Compound	Symmetry	Method	Total magnetic moment per atom [μ_B/atom]
CmPt2	Fd-3m	WC	2.31